Task: estimate the r²SCAN result for tetragonal Ti4CN3 in #139.
Answer: volume per atom 9.6 Å³ per atom

Task: estimate the HSE06+D3 result for orthorhombic PdNa2S2 in #36.
Answer: formation energy per atom -1.03 eV/atom

Task: estimate the r²SCAN result for tetragonal Ca5Si3 in #140.
Answer: average vacancy-set energy 1.34 eV

Q: What does r2SCAN+rVV10 give for monoclinic Dy2Tb3Se6 in #12?
A: The elongation of the crystal's equilibrium form is 1, the flatness of the Wulff construction is 1.009, the percentage area of the main crystallographic form in the equilibrium habit is 64 %, the average surface energy of the equilibrium crystal shape is 0.72 J m-2, the energy of formation of a 5 nm nanocrystal is -2.014 eV/atom and the ECS sphericity is 0.82.